Simulation summary

Formula	Case	Functional	Remark	Result
the reaction RhO(chd)* → RhO* + chd* on Rh(211)	chd: 1,3-cyclohexadiene	harmonic transition-state theory on RPBE//rev-vdW-DF2	an adsorbate's ring lies on the surface, and has nearly left its metal; the barrier may be too low, as DFT didn't follow the whole path	log₁₀ of the forward rate constant kf (s⁻¹) at 200 °C 11.0; log₁₀ of the forward rate constant kf (s⁻¹) at 300 °C 11.3; log₁₀ of the forward rate constant kf (s⁻¹) at 400 °C 11.5
the reaction cyclo[CH(O)CH2CH2CHCHCH2CH2CH]* + O* → cyclo[CCH(O)CH2CH2CHCHCH2CH2]* + OH* on Ir(100)	-	harmonic transition-state theory on r²SCAN+rVV10//rev-vdW-DF2	the same calculation in rev-vdW-DF2 missed its lab check on barriers	200 °C forward rate constant per site at unit coverages, log10(k/s⁻¹) 4.4; 300 °C forward rate constant per site at unit coverages, log10(k/s⁻¹) 5.9; 400 °C forward rate constant per site at unit coverages, log10(k/s⁻¹) 7.0; common logarithm of the rate constant of the back reaction in s⁻¹ per site, at 300 °C and unit coverages -3.1